Computed values

| crystal | symmetry | functional | E_f [eV per atom] |
|---|---|---|---|
| ordered Sr0.5Ca0.5Ga3 | Pmm2 | r2SCAN+rVV10 | -0.5 |